the gas-phase reaction WO2Me2 → WO2Me + Me was studied in PBE0-D3(BJ), where its length of the W-C bond to the dissociating ligand before dissociation equals 2.099 Å, its total Wiberg-Mayer bond index to the leaving ligand equals 0.86, its relaxed bond force constant k_relaxed for the bond that dissociates equals 254 N/m, its q_Bader(LG), reactant (LG = leaving group) equals -0.38 e and its electronic bond dissociation energy without fragment relaxation equals 389 kJ mol⁻¹. Within PBE0-D3(BJ), the gas-phase reaction W(NtBu)2Me2 → W(NtBu)2Me + Me is found to have a length of the W-C bond to the dissociating ligand before dissociation of 2.121 Å, a total Wiberg-Mayer bond index to the leaving ligand of 0.84, a relaxed bond force constant k_relaxed for the bond that dissociates of 233 N/m, a q_Bader(LG), reactant (LG = leaving group) of -0.43 e and an electronic bond dissociation energy without fragment relaxation of 377 kJ mol⁻¹.